HSE06 (relaxed in HSE06) + transition-state theory with r2SCAN prefactors predicts that oxygen vacancy, amorphous InGaZnO4, 270 K/ps cooling (model 1 (168 atoms/cell)) (remark: a learned potential made the glass; not checked against measurements; the highest saddle's energy is only estimated; corrected for the glass's own relaxation) has a lg(D / cm² s⁻¹) at 100 °C, Fermi level at E_C, with trapping at charge 0 of -21.9, a lg(D / cm² s⁻¹) at 200 °C, Fermi level at E_C, with trapping at charge 0 of -17.3, a lg(D / cm² s⁻¹) at 300 °C, Fermi level at E_C, with trapping at charge 0 of -14.3 and a lg(D / cm² s⁻¹) at 400 °C, Fermi level at E_C, with trapping at charge 0 of -12.3.